Calculations on Li₂BaW₂O₈ (space group C2/c, no. 15) (wavelength: 589) with HSE06 yield an index of refraction at λ = 589 nm (HSE06) of 1.76 and a double refraction at 589 nm calculated from HSE06 hybrid-functional bands of 0.047.

Calculations on Be₄Si₁₁H₂₁ (space group P-1, no. 2) (wavelength: 589) with HSE06 yield an index of refraction at λ = 589 nm (HSE06) of 2.03 and a double refraction at 589 nm calculated from HSE06 hybrid-functional bands of 0.506.